First-principles data

Within PET-OMat-S+D3(BJ) (machine-learned potential), AgGeP (R3m) (on the lattice of AgSiP) (remark: without LO-TO splitting) is found to have a highest Γ-point phonon frequency of 456 cm⁻¹.

rock salt lead(II) selenide (Fm-3m) (shear strain of +2.25% between the [110] and [001] directions) was studied in rVV10, where its E(ε) − E(0) equals 0.810 meV/atom and its shear stress equals 0.374 GPa.

Within hybrid DFT (HSE06), K$_{4}$Br$_{3}$Cl (Imm2) is found to have a calculated E$_{gap}$ of 5.36 eV.

Li$_{5}$HF$_{4}$ (R-3m) (+3% biaxial strain parallel to (0001), zero out-of-plane strain) was studied in PET-MAD-S 1.6 (machine-learned potential), where its E(ε) − E(0) equals 7.021 meV/atom and its direction-averaged in-plane stress σ$_{ip}$ (positive for tension) equals 4.397 GPa.

Cr$_{2}$Pt$_{3}$ (I4/mmm) was studied in DFT (r2SCAN) (remark: doubtful: it relaxed to a cell whose proportions differ from the given one's by over 8%), where its atomic volume equals 14.8 Å³ per atom.

Within DFT (r2SCAN), Sr2CuZn (R3m) (+1.2% uniaxial strain along [11-20]) is found to have an atomic volume of 32.9 Å³ per atom.

CaAgCuSi$_{2}$ (I-4m2) was studied in AM05, where its formation energy per atom equals -0.36 eV atom⁻¹.

Ba$_{2}$PtO$_{4}$ (Cmmm) was studied in hybrid DFT (HSE06), where its atomic volume equals 19.2 Å³ per atom.

Within DFT (PBEsol), KNaAg$_{2}$C$_{4}$N$_{4}$ (P2/m) (under 2 GPa) (remark: without LO-TO splitting) is found to have a highest Γ-point phonon frequency of 2175 cm⁻¹.

tantalum(IV) sulfide (TaS$_{2}$) (R-3m) (-2.4% isotropic strain within the (0001) plane) was studied in r2SCAN+rVV10, where its calculated E$_{gap}$ equals 0.00 eV.

Cs2NaAuO (P4/mmm) was studied in DFT (LDA), where its atomic volume equals 28.9 Å³ per atom.

Nb3Ni2 (I4/mmm) was studied in optB88-vdW, where its formation energy per atom equals -0.12 eV atom⁻¹.

Within PET-OMat-S+D3(BJ) (machine-learned potential), N4I3BrCl4 (P-1) is found to have a bulk modulus K of 5 GPa.

Within vdW-DF3-opt1, MgZrCuZn (F-43m) is found to have a formation energy per atom of -0.23 eV atom⁻¹.

Within GFN1-xTB (tight binding), tetradymite-type Bi$_{2}$Se$_{2}$Te (+0.75% isotropic strain within the (0001) plane) is found to have a lowest Γ-point phonon frequency excluding acoustic modes (imaginary reported as negative) of 50.84 cm⁻¹.

TaNi2Si2 (I4/mmm) (at 10 GPa) was studied in PBEsol+SOC, where its density of electronic states g(E) within roughly 0.2 eV on either side of the Fermi level equals 0.491 states/eV per atom.

Al$_{3}$N$_{2}$P (P3m1) was studied in HISS (remark: without LO-TO splitting), where its highest Γ-point phonon frequency equals 841 cm⁻¹.

Within hybrid DFT (HSE06), RbMg$_{4}$P$_{2}$Bi (R-3m) is found to have an atomic volume of 27.0 Å³ per atom.

Tl$_{2}$ZrBr$_{6}$ (R-3) was studied in mTASK, where its calculated E$_{gap}$ equals 3.79 eV.

Within HSE06+D3, Mg2Sc2S2Se3 (P-3m1) (on the lattice of Mg2Ga2S2Se3) is found to have a calculated minimum direct band gap of 2.458 eV.

chalcopyrite-type LiPN$_{2}$ was studied in PET-OMat-S+D3(BJ) (machine-learned potential), where its lattice thermal conductivity (κ$_{xx}$ + κ$_{yy}$ + κ$_{zz}$)/3 at 300 K equals 46.55 W/m·K, its κ$_{ph}$(300 K) perpendicular to the c axis equals 45.42 W/m·K, its c-axis lattice thermal conductivity at 300 K equals 48.80 W/m·K and its mean phonon thermal conductivity κ$_{ph}$ at 300 K, excluding phonon-isotope scattering equals 48.86 W/m·K.

Within DFT (r2SCAN), Al$_{2}$Ga$_{3}$N$_{3}$O$_{3}$ (Pmm2) is found to have a density ρ of 4.483 g/cm³, a mean NN distance of 1.817 Å, a lattice constant a of 3.123 Å, a lattice constant b of 9.486 Å, a unit cell dimension c of 4.416 Å and a mean interatomic distance between aluminum and its 4 nearest neighbouring atoms of 1.854 Å.

Within DFT (LDA), MnPd2Pb (Fm-3m) (-1.2% biaxial strain in the (001) plane) is found to have a total magnetic moment per atom of 1.04 μB per atom.

InPO$_{2}$ (R-3m) was studied in DFT (LDA), where its formation energy per atom equals -1.12 eV atom⁻¹.